Simulation summary

We ran r²SCAN on SrHfPd2 (P4/mmm) and found that its E_f is -0.62 eV per atom. When C7H11N3O3 (P-1) is calculated with r²SCAN+rVV10, the E_f is -0.21 eV per atom. When Ba2Ag4Ga3Al (P-4m2) is calculated with r²SCAN, the E_f is -0.28 eV per atom. When NaEuPt2P2 (P6_3/mmc) is calculated with r²SCAN, the E_f is -0.96 eV per atom. We ran r²SCAN on Ca2LaNiPt8 (R-3m) and found that its E_f is -0.86 eV per atom. When Rb3PtP2 (C2/c) is calculated with r²SCAN+rVV10, the E_f is -0.52 eV per atom. We ran r²SCAN on Zr3Ga (I4/mmm) and found that its E_f is -0.32 eV per atom. We ran r²SCAN on BaSbO2F (Cmcm) and found that its E_f is -2.56 eV per atom.